Calculated properties

According to r²SCAN, InTlCl₂ in Pmmn has an optical dielectric constant calculated with r2SCAN of 5.38.
According to r²SCAN, Bi₂SrBaLi₂ in P3̄m1 has an optical dielectric constant calculated with r2SCAN of 9.94.
At the r²SCAN level, dolomite-type MgCdC₂O₆ in R3̄ shows an optical dielectric constant calculated with r2SCAN of 2.93.
According to r²SCAN, KCdCO₃F in P6̄m2 has an optical dielectric constant calculated with r2SCAN of 2.63.